According to DFT (r2SCAN), Cd2HgSe2Te in Imm2 has a mean atomic volume of 31 A^3/atom.